compound; space group; method; result
Cu₂Ga₂NiPdTi₂; #115; r²SCAN; resistivity–mean free path product along the worst axis 20.7 ×10⁻¹⁶ Ω m²
B₂CoGeO₆; #148; r2SCAN+U shifted to the HSE06 gap; "photon energy at which the direct absorption coefficient reaches 1 μm⁻¹ 5.18 eV; computed onset energy in excess of the band gap E_g 0.22 eV; photon energy at which the direct absorption coefficient reaches 10 μm⁻¹ 6.06 eV; α_direct at λ = 589 nm 0.00 per μm; theoretical maximum power conversion efficiency of a 0.5 μm thick solar cell from direct absorption 0.0 %"
BaRhN; P42/mmc; r²SCAN; "CIELAB lightness L* 65; color coordinate a* 18; CIE b* -5; CIELAB chroma C* 19"
monoclinic C₂Sr; -; r²SCAN; "bulk-to-shear modulus ratio 3.04; longitudinal acoustic velocity 4.65 km s⁻¹; transverse acoustic velocity 2.22 km s⁻¹; average sound velocity 2.50 km s⁻¹; Debye temperature T_D 278 K; κ_ph,min 0.70 W/(m K)"
AlMn₂Ni; #119; r²SCAN; net magnetic moment μ 0.21 μB per atom
C₂₄H₂₄N₆O₈S₂Zn; #2; r2SCAN+rVV10; m_e* 6.10 m0
AsBa₄I₂Rh; #10; r2SCAN+SOC; "spin splitting ΔE_VB 0.00 meV; linear-in-k valence-band spin-splitting parameter 0.00 eV Å; magnitude of the conduction-band spin splitting 0.00 meV; coefficient α of the linear-in-k spin splitting in the conduction band 0.00 eV Å"
La₂Rh₄SbSn₃; #115; r²SCAN; "bare intraband plasma frequency ħω_p 3.62 eV; minimum unscreened plasma energy over polarizations 2.41 eV; lowest plasmon energy 14.13 eV; plasmonic quality factor −ε_1/ε_2 at 633 nm 0.03; solar absorptance α_s (opaque) 45 %; daylight transmittance of a 10 nm film 33 %"
At₄ClNa₅; #139; r2SCAN+rVV10; m_e* 0.24 m0
BrCl₈Pa₂; #12; r2SCAN+rVV10; electron effective mass along [001] 1.5 m0
Ag₃AlLa₂; #8; r²SCAN; "width of the hyperbolic frequency range 0.00 eV; absorptive part ε_2 of the interband dielectric function averaged from 800 to 2500 nm 48"
LaFe6Si6; P6/mmm; r²SCAN; bulk elastic modulus 138 GPa